Simulation summary

rev-vdW-DF2 run on otherwise hydrogen-covered silicon (110) face, band of the wag of NH2 bonded to Si (mixed with the motion of the slab's own bonds; one mode per cell) at the reacting site after the step NH3(g) → NH2* + H* (at two bonded surface atoms (bare Si and bare Si)), A_cell = 1.3 nm² (remark: the product may have lower forms) finished: harmonic frequency ω = 432 cm^-1
rev-vdW-DF2 run on amorphous SiO2 surface model (OH coverage = 4.1 nm⁻²), band of the Si-O stretch of O bonded to two Si (mixed with the O-Si stretch of SiH3 bonded to O; one mode per cell) at the reacting site after the step O-H* + SiH3(NiPr2) → O-SiH3* + HNiPr2, A_cell = 1.5 nm² (remark: such values missed their lab check in r2SCAN+rVV10; one small patch, and a learned potential made the glass; the product may have lower forms) finished: harmonic frequency ω = 1081 cm^-1
rev-vdW-DF2 run on β-Si3N4(0001) with 6.0 NH2/nm² and 6.0 NH/nm², band of the rock of NH2 bonded to two Si (one mode per cell) at the reacting site after the step N-H* + MoCl5 → N-MoCl4* + HCl, A_cell = 1.5 nm² (remark: such values missed their lab check in r2SCAN+rVV10; the product may have lower forms; less sure, as it couples to atoms that were held) finished: harmonic frequency ω = 748 cm^-1
RPBE at r²SCAN's lattice run on wurtzite GaN, defect pair of an interstitial H atom and an In dopant on a Ga site (H_i–In_Ga), charge +1, Cs symmetry, local vibrational mode: the highest of 6, mainly a stretch of N-H finished: harmonic frequency ω = 3181 cm^-1
r²SCAN+rVV10 run on adsorbate-free Ru(0001), band of the Mo-Cl stretch of Cl bonded to Mo (one mode per cell) at the reacting site after the step MoO2Cl2 → MoOCl2* + O*, A_cell = 1.0 nm² (remark: such values missed their lab check in r2SCAN+rVV10; the product may have lower forms) finished: harmonic frequency ω = 398 cm^-1
r²SCAN run on diamond-cubic Ge (Fd-3m), defect pair of Si on a lattice site and N on a lattice site (Si_Ge–N_Ge), at the measured lattice, charge 0, Cs symmetry, local vibrational mode: the highest of 5, shared by the defect's Si and N finished: harmonic frequency ω = 668 cm^-1, ω_harm (64-site cell, 1 k-point) = 666 cm^-1, ν̃_harm (¹⁴N → ¹⁵N at the defect's N) = 651 cm^-1, harmonic frequency with the defect's ²⁸Si replaced by ³⁰Si = 663 cm^-1
PBEsol run on hydroxylated (010) face of β-phase Ga2O3 with singly coordinated OH at 5.8 nm⁻² and bridging OH at 5.8 nm⁻², band of the bend of OH bonded to Ga (mixed with the bend of OH bonded to two Ga; the 3rd highest in wavenumber of 4 such; one mode per cell), A_cell = 1.4 nm² (remark: such values missed their lab check in r2SCAN+rVV10) finished: harmonic frequency ω = 912 cm^-1
HSE06 at r²SCAN's lattice run on α-Al2O3 (R-3c), defect pair of a C dopant on an O site and a C dopant on an Al site (C_O–C_Al), charge -1, C1 symmetry, local vibrational mode: the 3rd highest of 3 (remark: its lab check passed, but had no case like this; may lie within the host's longitudinal optical band) finished: harmonic frequency ω = 945 cm^-1
PBEsol at r²SCAN's lattice run on monoclinic HfO2 (P21/c), C on O's site, charge +3, at a 3-fold site of O, C1 symmetry, local vibrational mode: the 2nd highest of 2, an asymmetric O-C-O stretch (remark: its lab check passed, but had no case like this) finished: harmonic frequency ω = 949 cm^-1
r²SCAN run on 4H-SiC, defect pair of an interstitial H atom and a Cl dopant on a C site (H_i–Cl_C), 4H polytype, charge +1, C1 symmetry, local vibrational mode: the highest of 3, mainly a stretch of Si-H finished: harmonic frequency ω = 2310 cm^-1, harmonic LVM frequency ω after D-for-H substitution at the defect = 1653 cm^-1
ωB97X-D3(BJ) run on gaseous CHF2, name: difluoromethyl radical finished: harmonic vibrational frequency of mode 1 of 6 (ascending order) = 552 cm^-1, harmonic vibrational frequency of mode 2 of 6 (ascending order) = 1006 cm^-1, harmonic vibrational frequency of mode 3 of 6 (ascending order) = 1193 cm^-1, harmonic vibrational frequency of mode 4 of 6 (ascending order) = 1206 cm^-1, harmonic vibrational frequency of mode 5 of 6 (ascending order) = 1343 cm^-1, harmonic vibrational frequency of mode 6 of 6 (ascending order) = 3139 cm^-1
r²SCAN+rVV10 run on OH-terminated monoclinic ZrO2(-111) (4.5 bridging OH nm⁻²), band of the bend of OH bonded to two Zr (the 3rd highest in wavenumber of 4 such; one mode per cell) at the reacting site after the step O-H* + MoO2Cl2 → O-MoO2Cl* + HCl, A_cell = 1.3 nm² (remark: such values missed their lab check in r2SCAN+rVV10; the product may have lower forms) finished: harmonic frequency ω = 700 cm^-1, harmonic frequency of the deuterated isotopologue (D replacing H) = 562 cm^-1